DFT results

With r2SCAN+rVV10, we obtain for orthorhombic As1 Au1 Rb2 [Cmcm] a net spin moment of 0.00 μB/atom. Calculations on monoclinic O5 Pb2 Tl2 Zr1 [C2/m] with r2SCANh yield a net spin moment of 0.00 μB/atom. Calculations on cubic Na6 Ni3 Si46 [Pm-3] with DFT-HSE06 yield a net spin moment of 0.00 μB/atom. Calculations on orthorhombic Se4 Si1 V2 [Pnma] with DFT-r2SCAN yield a net spin moment of 0.00 μB/atom. Calculations on trigonal C4 Li1 Nb5 O2 [P-3m1] with DFT-r2SCAN yield a net spin moment of 0.00 μB/atom. Calculations on tetragonal Pt2 S1 Se1 [P-4m2] with DFT-r2SCAN yield a net spin moment of 0.00 μB/atom. With DFT-HSE06, we obtain for trigonal Se1 Sn1 [P-3m1] a net spin moment of 0.00 μB/atom. Calculations on orthorhombic Al1 Ga1 O4 Si1 [Pna21] with DFT-r2SCAN yield a net spin moment of 0.00 μB/atom.